Simulation summary

With r²SCAN, we obtain for orthorhombic BaSr3S6 in Imm2, No. 44 an energy relative to the composition-weighted average of Ba2S3 and Sr2S3 in their I41md forms of 15.14 meV/atom.